Calculated properties

FeB-type TiSi (Pnma, no. 62) by PBEsol → cell volume per atom 14.5 Å^3/atom
Al2TeSe (P63mc), P substituting for Se, 1 in 8 by r2SCAN+D3(BJ) (remark: doubtful: the moment doesn't fit the electron count, so bands are partly filled on this k-mesh) → net spin magnetization integrated over the cell 0.558 Bohr magnetons, largest local magnetic moment (spin contribution) 0.078 Bohr magnetons
AuI (P42/ncm, no. 138), 2D slab, 2L by rVV10 → theoretical smallest direct gap 1.627 eV
Pb, thin (0001)-oriented layer, around 15 Å in thickness by PW91 → near-Fermi-level density of states (DOS, window half-width ≈ 0.2 eV) 0.703 states/eV per atom
MoWS2Te2 (Cm, no. 8), 2D slab, 1 ML by vdW-DF2 (remark: doubtful) → conduction band minimum below the vacuum level 3.46 eV
Ga3P2As(010) surface (Imm2, no. 44), 17.8 Å slab by SCAN → ionisation energy 5.36 eV
TiCl3, 2D slab by RPBE → work function φ 4.98 eV
MgZn3S2Se2 (P3m1), (11-20) surface, 3.9 Å film by HSE06@PBE → theoretical band gap 4.06 eV
VMoSe4 (P-6m2, no. 187) by PBEsol → near-Fermi-level density of states (DOS, window half-width ≈ 0.4 eV) 0.336 states/eV per atom, spin polarization around the Fermi energy -14.58 %, largest local magnetic moment (spin contribution) 0.668 Bohr magnetons
PbF2 (Fm-3m), (111) surface, 10.2 Å film by PBEsol → specific surface energy 0.24 J/m2
AlIn2ScO6 (P-6m2, no. 187), N incorporated on the O sublattice (N_{O}) (next to 3 Al), 1 out of 18 by r²SCAN → theoretical max. energy gap near E_F 2.285 eV, theoretical occupied-unoccupied gap 2.285 eV
Zn2SSe (P3m1), (11-20) surface, 5.9 Å film by HSE06@PBE → ionisation energy 6.80 eV
GeSb2Se4 (R3m, no. 160), neutral Se on the Ge site (Se_{Ge}), relative to the pure elements, supercell of 28 atoms by PET-OMAD-S (machine-learned potential) (remark: doubtful: it includes the strain energy of another functional's geometry) → formation energy 1.07 eV
Bi3SbSe3Te3 (Cm, no. 8) by r2SCAN+D3(BJ) → cell volume per atom 31.5 Å^3/atom
Ag3Pd(100) surface (I4/mmm, no. 139), 4.1 Å slab by PBEsol (remark: doubtful: it includes the strain energy of another functional's geometry) → specific surface energy 1.30 J/m2
ordered PbTe0.5S0.5 (P4/mmm, no. 123) by SevenNet-l3i5 (machine-learned potential) → highest Γ-point phonon frequency of the simulation cell 93.45 cm⁻¹
NiPdGe(100) surface (P4/nmm, no. 129), 5.5 Å slab by PBE → average nearest-neighbor distance 2.411 Å, slab thickness d between the centres of the outermost atoms 3.738 Å, shortest interatomic contact 2.354 Å
PdPtSe2S2(010) surface (P21/c, no. 14), 11.1 Å slab by LDA (remark: doubtful) → work function φ 5.36 eV
In2MgSe4 (R-3m, no. 166), 2D slab, 2L by LDA → conduction band minimum below the vacuum level 5.19 eV
Mg4P2Se (P4/mmm, no. 123), neutral Se self-interstitial (Se_{i}), relative to the pure elements, supercell of 28 atoms by PBE+D3(BJ) (remark: doubtful: it includes the strain energy of another functional's geometry) → formation energy -2.76 eV
NiCoGeSi(110) surface (Pmm2, no. 25), 6.7 Å slab by LDA → near-Fermi-level density of states (DOS, window half-width ≈ 0.2 eV) 0.677 states/eV per atom
Cd3S2Se (I-4m2, no. 119), Br incorporated on the Se sublattice (Br_{Se}), 1 out of 5 by r²SCAN → a-axis length 4.237 Å, cell parameter along the c axis 18.05 Å, average distance from the dopant site to its 4 nearest neighbors 2.875 Å, per-atom volume change ΔV/V_0 1.945 %
RbCs5Cl6 (P-3m1, no. 164) by PBEsol (remark: doubtful) → orientationally averaged effective hole mass (harmonic average) 6.997 m₀
AuHf2, thin (001)-oriented layer, approximately 12 Å thick, with Zr on the outermost Hf sites by PBEsol → near-Fermi-level density of states (DOS, window half-width ≈ 0.2 eV) 1.141 states/eV per atom